- aluminum hydride in R-3c, No. 167: r2SCAN+rVV10 formation energy from the elements -0.08 eV/atom [measured: formation enthalpy = -11.4 kJ/mol]